DFT results

alpha-gallium(III) nitride, vacant nitrogen site adjacent to a tin-for-gallium substitution, net charge 0 e by DFT-r2SCAN (remark: the vacancy's electrons may be shared out unevenly) -> net Bader charge of one gallium atom located 3.1 Å from the centre of the defect 1.60 e, net Bader charge of one nitrogen atom located 3.2 Å from the centre of the defect -1.59 e, Ga Bader charge (mean of 2 atoms, 3.4 Å from defect centre) 1.61 e, net Bader charge of one nitrogen atom located 3.5 Å from the centre of the defect -1.61 e, net Bader charge of one nitrogen atom located 3.6 Å from the centre of the defect -1.59 e, net Bader charge of one nitrogen atom located 3.7 Å from the centre of the defect -1.59 e
pristine GaAs (110) facet, surface Ga atom (bonded to 3 As, and to N of the adsorbate; 0.1 Å below the adsorbate-free surface's top heavy atom) beside the adsorbed product of the step SiMe3(NMe2) → SiMe3* + NMe2*, adsorbate coverage of 0.74 per nm² by r2SCAN on r2SCAN+rVV10 geometries (remark: the product may have lower forms) -> ground-state Bader charge of Ga 1.01 e, Q_Bader of Ga (final state, incl. core-hole charge) 1.02 e
beta-Ga2O3 in C2/m, Al on Ga's site next to F on O's site, charge +1, on the Ga site with 6 O at 1.94 to 2.07 Å and the O site with 3 Ga at 1.84 to 1.94 Å, atom: Ga with 3 O at 1.80 to 1.82 Å and 1 F at 1.95 Å, 2.0 Å from the defect by DFT-r2SCAN -> ground-state Bader charge of Ga 1.94 e, change in Ga Bader charge relative to the perfect crystal 0.03 e